First-principles data

Within PBEsol, As_Ge in IrNiGe2Si2 [R-3m] (1-in-8 replacement) is found to have a D(E) averaged from about 0.4 eV below to about 0.4 eV above E_F of 0.309 states/eV per atom.